Simulation summary

Q: What does r²SCAN give for Au2MgCa3 (Immm)?
A: The 450 nm reflectance is 71 %, the 550 nm reflectance is 68 %, the 633 nm reflectance is 68 % and the 650 nm reflectance is 67 %.

Task: estimate the r²SCAN result for Co4MgSc (F-43m).
Answer: 450 nm reflectance 57 %, 550 nm reflectance 59 %, 633 nm reflectance 68 % and 650 nm reflectance 68 %

Q: What does r²SCAN give for Al3RhSr2 (P63/mmc)?
A: The 450 nm reflectance is 50 %, the 550 nm reflectance is 52 %, the 633 nm reflectance is 49 % and the 650 nm reflectance is 50 %.

Q: What does r²SCAN give for PdRh2MgSc4 (R-3m)?
A: The 450 nm reflectance is 34 %, the 550 nm reflectance is 42 %, the 633 nm reflectance is 44 % and the 650 nm reflectance is 45 %.

Task: estimate the r²SCAN result for Ga9Zn2La3 (Immm).
Answer: 450 nm reflectance 61 %, 550 nm reflectance 61 %, 633 nm reflectance 62 % and 650 nm reflectance 62 %

Q: What does r²SCAN give for AuPt3Ba2Si4 (P-4m2)?
A: The 450 nm reflectance is 43 %, the 550 nm reflectance is 60 %, the 633 nm reflectance is 59 % and the 650 nm reflectance is 59 %.

Task: estimate the r²SCAN result for Pt5MnSi (P4/mmm).
Answer: 450 nm reflectance 59 %, 550 nm reflectance 59 %, 633 nm reflectance 60 % and 650 nm reflectance 59 %

Q: What does r²SCAN give for ZnAuPdNi (F-43m)?
A: The 450 nm reflectance is 54 %, the 550 nm reflectance is 55 %, the 633 nm reflectance is 51 % and the 650 nm reflectance is 51 %.